Calculated properties

Task: estimate the HISS result for a Si dangling bond (backed by two Si and one O) with added CH3 near the interface of HfO2/SiO2 on Si(001) (0.5 Å into the silicon from its lower (001) interface with SiO<sub>2</sub> (interface 4)) (remark: one site in one model; shallow levels aren't counted; a lower structure may be missing; its depth differs with its charge).
Answer: stable charge across the gap of Si 0.00 e

Q: What does TASK give for a Si vacancy near the SiO<sub>2</sub>/Si(001) interface (model 3) (site with 4 bonded Si neighbours, 0.5 Å into Si from interface 1) (remark: one site in one model; shallow levels aren't counted; includes a wider rearrangement of the stack)?
A: The stable charge across the gap of Si is 0.00 e.